Computed values

Task: estimate the DFT-PBEsol result for the Hf-Ti-W-Zn compound HfTi5W2Zn4 (I4/mmm).
Answer: formation energy -0.18 eV/atom

Task: estimate the DFT-PBEsol result for platinum selenide (Pt3Se2) (R32).
Answer: formation energy -0.09 eV/atom

Task: estimate the DFT (r2SCAN) result for TlGeSbI6 (P312).
Answer: formation energy -0.58 eV/atom

Task: estimate the DFT-PBEsol result for ζ-Ti4N3.
Answer: formation energy -1.74 eV/atom

Q: What does rev-vdW-DF2 give for Pt3TeSOSe3 (Cm) (remark: doubtful: it includes the strain energy of another functional's geometry)?
A: The formation energy is -0.36 eV/atom.

Q: What does DFT (r2SCAN) give for NbCu (P4/mmm)?
A: The formation energy is 0.08 eV/atom.

Task: estimate the WC result for titanium niobium germanide (TiNbGe) (Pmm2) (remark: doubtful: it includes the strain energy of another functional's geometry).
Answer: formation energy -0.55 eV/atom

Task: estimate the DFT (r2SCAN) result for ZrGa7 (Fm-3m).
Answer: formation energy -0.12 eV/atom

Q: What does SevenNet-0 (machine-learned potential) give for the Hf-Cu-Pd-Al compound Hf2CuPdAl2 (C2/m)?
A: The formation energy is -0.54 eV/atom.

Q: What does GAM give for Pb8SSe3Te4 (R-3m)?
A: The formation energy is -0.36 eV/atom.

Q: What does SevenNet-l3i5 (machine-learned potential) give for MoSiC2 (P63mc)?
A: The formation energy is 0.20 eV/atom.

Q: What does RPA@r2SCAN give for strontium rhodium phosphide (SrRhP) (P-6m2)?
A: The formation energy is -0.89 eV/atom.

Q: What does optB88-vdW give for YCuS2 (P-421m)?
A: The formation energy is -1.60 eV/atom.

Task: estimate the hybrid DFT (HSE06) result for Al3PAsSb (C222).
Answer: formation energy -0.50 eV/atom

Task: estimate the DFT-PBEsol result for the Hf-Co-Au compound HfCo2Au (P4/mmm).
Answer: formation energy -0.33 eV/atom

Task: estimate the SCAN+rVV10 result for HfSi2C3 (Imm2).
Answer: formation energy -0.20 eV/atom